DFT results

Task: estimate the optB88-vdW//rev-vdW-DF2 result for the CH3CHNCH3* → CH3CNCH3* + H* step on the (001) face of Al/Cu-terminated η2-CuAl, indexed with b < c < a (remark: not checked against measurements).
Answer: surface reaction energy ΔE, each adsorbate in its own cell 0.11 eV

Q: What does RPBE//r2SCAN+rVV10 give for the reaction In(CH3)2* → InCH3* + CH3* (decomposition of an adsorbed fragment; the group's CH3 moves to a surface Al atom that is three or more bonds from its site, and its In atom bonds to a surface N atom that is two bonds from its site) at two bonded surface atoms (Al-H and N-In(CH3)2) on otherwise clean AlN(10-10) (1.23 nm² cell) (remark: not checked against measurements)?
A: The reaction energy ΔE is -0.19 eV and the reaction energy (to the product, at the best site found) is -0.29 eV.

Task: estimate the optB88-vdW//rev-vdW-DF2 result for the loss of one H atom from adsorbed CHC to the Ir(100) surface, leaving C2* and H* (remark: not checked against measurements).
Answer: surface reaction energy ΔE, each adsorbate in its own cell 0.73 eV

Task: estimate the rev-vdW-DF2//r2SCAN+rVV10 result for the etch step (*N)2SiF2 + HF(g) → (*N)SiF3 + *NH (HF breaking the Si-N back bond; once the site has reacted with 1 HF) on amorphous Si3N4 surface terminated with 4.3 NH2 and 4.3 NH per nm² (at the silicon atom that originally has 1.59 and 1.60 Å Si-F bonds and 1.72 and 1.73 Å Si-N bonds, losing the 1.72 Å bond, 1.16 nm² per cell) (remark: not checked against measurements; its edge-sharing tetrahedra may be unusually reactive; one patch of a glass that a learned potential made; one site of one small amorphous model; the surface is metastable, as it has a lower form).
Answer: reaction energy from separated reactants to product -0.91 eV